(001)-oriented monoclinic GaAlO3 surface, 11.1 Å thick film; PET-OMat-S (machine-learned potential); E_surf 1.15 J m-2
(100)-oriented Si3CGe2 surface (I-4m2, #119), 3.6 Å thick film; DFT-LDA (remark: doubtful: it includes the strain energy of another functional's geometry); E_surf 1.01 J m-2
Hf2NP (R-3m), (11-20) surface, 6.8 Å film; DFT (PBE); E_surf 1.65 J m-2
(110)-oriented CsCl-type cobalt aluminide surface, 10.0 Å thick film; DFT (r2SCAN); E_surf 2.45 J m-2
(001)-oriented Fe2Mn surface (I4/mmm, #139), 15.9 Å thick film; DFT (r2SCAN) (remark: doubtful: it includes the strain energy of another functional's geometry); E_surf 1.16 J m-2
η2-AlCu (C2/m), (100) surface, 6.0 Å film; PET-OMAD-S (machine-learned potential); E_surf 1.52 J m-2
β-Si3N4 (P63/m), (0001) surface, 7.3 Å film; non-SCC DFTB (tight binding); E_surf 1.63 J m-2; vs experiment: Si3N4 (phase not stated): mean surface energy = 1.8 J/m² (clean powder surface)
Pb2SeTe (R-3m), (11-20) surface, 6.6 Å film; MACE-MPA-0 (machine-learned potential); E_surf 0.39 J m-2
Ga2AlBAs4 (P3m1), (11-20) surface, 7.7 Å film; DFT (r2SCAN) (remark: doubtful: it includes the strain energy of another functional's geometry); E_surf 0.49 J m-2
(11-20)-oriented ordered Ge0.5Sn0.5C surface (R3m, #160), 5.1 Å thick film; WC (remark: doubtful: it includes the strain energy of another functional's geometry); E_surf 1.01 J m-2
(001)-oriented FePdSi2 surface (P21, #4), 4.7 Å thick film; MACE-MPA-0 (machine-learned potential); E_surf 1.24 J m-2
(11-20)-oriented NaGeN surface (P63mc, #186), 6.2 Å thick film; PET-OMat-S (machine-learned potential); E_surf 0.70 J m-2
(11-20)-oriented w-indium nitride surface, 7.1 Å thick film; DFT (PBEsol); E_surf 1.42 J m-2
(0001)-oriented α-quartz silica surface, 9.1 Å thick film; DFT (PBE) (remark: doubtful: it includes the strain energy of another functional's geometry); E_surf 2.29 J m-2; vs experiment: SiO2 (quartz, P3121): mean surface energy = 0.78 J/m² (powder)
(110)-oriented NiCuAl2 surface (P4/mmm, #123), 8.2 Å thick film; WC (remark: doubtful: it includes the strain energy of another functional's geometry); E_surf 1.44 J m-2
(001)-oriented TaGaAs surface (C2, #5), 4.5 Å thick film; DFT (PBEsol); E_surf 1.50 J m-2
(11-20)-oriented B2NP surface (R3m, #160), 7.3 Å thick film; DFT (PBE); E_surf 0.48 J m-2
NbTiO4 (I-4m2), (100) surface, 3.9 Å film; PET-OMat-S (machine-learned potential); E_surf 0.52 J m-2
(001)-oriented zinc tungstate surface (P2/c, #13), 7.5 Å thick film; MACE-MPA-0 (machine-learned potential); E_surf 1.01 J m-2
TaWMo2 (Fm-3m), (110) surface, 4.5 Å film; DFT (PBE); E_surf 2.83 J m-2
(010)-oriented Si2COS surface (Cc, #9), 6.2 Å thick film; DFT (PBEsol); E_surf -0.18 J m-2
(001)-oriented titanium ditelluride surface (Fd-3m, #227), 10.8 Å thick film; PET-OMat-S (machine-learned potential); E_surf 0.29 J m-2
(100)-oriented KLiZnS2 surface (I-4m2, #119), 3.9 Å thick film; DFT (PBEsol); E_surf 0.39 J m-2
(0001)-oriented Li2MgPb surface (P63/mmc, #194), 8.6 Å thick film; r2SCAN+D3(BJ) (remark: doubtful: it includes the strain energy of another functional's geometry); E_surf 0.45 J m-2